DFT results

compound & space group & system & method & remark & result \\
\hline
Ag₃Ca₅ & I4/mcm, No. 140 & (101) surface, outermost layer a half-occupied layer of Ca, subsurface Ca and Ag & r2SCAN meta-GGA & - & Ca surface-atom displacement along the outward normal, referenced to the slab center -0.15 angstrom \\
monoclinic O₂Zr & - & Sbᵢ diffusion, 5+ charge state & HSE06 hybrid DFT & r2SCAN's barrier changed by -0.31 eV from the smaller supercell to the larger, so it may not be converged in the cell's size; r2SCAN's value in the smaller cell, where this and the later corrections are taken, differs from the larger cell's by 0.32 eV; In earlier runs, with structures that HSE06 relaxed itself, its barrier was 2.37 eV, so r2SCAN's may not suit this or the later methods; this method missed its lab check & Em along [1 0 1] 2.17 eV \\
AlO₆Y₃ & Cmc2₁, No. 36 & oxygen vacancy, 8b site (0.16, 0.02, 0.27), under growth conditions most favorable to the defect & r2SCAN with HSE06 band edges & - & energy of formation for net charge +2 with the electron chemical potential at the VBM -6.25 eV; energy of formation for net charge +1 with the electron chemical potential at the VBM -2.89 eV; energy of formation for net charge 0 with the electron chemical potential at the VBM 1.47 eV; energy of formation for net charge -1 with the electron chemical potential at the VBM 7.00 eV; energy of formation for net charge -2 with the electron chemical potential at the VBM 12.84 eV; energy of formation for net charge -3 with the electron chemical potential at the VBM 18.93 eV \\
Ga₄O₈Ti & C2/m, No. 12 & fluorine at the oxygen position, Wyckoff position 4i (0.17, 0, 0.22), at the chemical potential limit that most favours the defect & r2SCAN with HSE06 band edges & further charges may be stable & formation energy (EF = Eg/2) -1.42 eV \\
Ca₄N₄Ti & P-1, No. 2 & (101) surface, outermost layer Ca, subsurface CaN, from the bulk band edges & r2SCAN meta-GGA & - & ionization potential (IP) 2.04 eV \\
BaS₃Te & Pnma, No. 62 & phosphorus at the sulfur position, on the 8d position, fractional coordinates 0.12, 0.51, 0.84 & r2SCAN+rVV10 with HSE06 band edges & - & emission FWHM at room temperature for electron capture in charge state 0 0.37 eV \\
LaCu7O12 & Im-3 & (100) surface, ending in LaCu3O4 over 2 O & r2SCAN meta-GGA & - & electron work function 4.49 eV \\
CoP₃Si₃ & P2₁, No. 4 & (001) surface, outermost layer P, subsurface SiP, from the bulk band edges & HSE06 hybrid DFT & - & ionization potential (IP) 5.97 eV \\
Ca₂SnSrTe₄ & P2/m, No. 10 & (001) surface, outermost layer a half-occupied layer of SrSn, subsurface 2 Te & r2SCAN+rVV10 & - & γ_surf 0.67 J/m^2 \\
GaHo₃O₆ & Cmc2₁, No. 36 & (010) surface, outermost layer 2 O, subsurface O, from the bulk band edges & HSE06 hybrid DFT & 4f levels left out & ionization potential (IP) 7.80 eV \\
Ge₂Na₂O₇Zr & P-1, No. 2 & (1-10) surface, outermost layer O, subsurface O and Na, from the bulk band edges & HSE06 hybrid DFT & - & electron affinity (EA) 1.92 eV \\
Al₂BiS₄ & P4/nnc, No. 126 & bromine at the sulfur position & r2SCAN with HSE06 band edges & - & (+1/0) CTL above the VBM 2.31 eV; (+1/0) CTL below the CBM 1.07 eV \\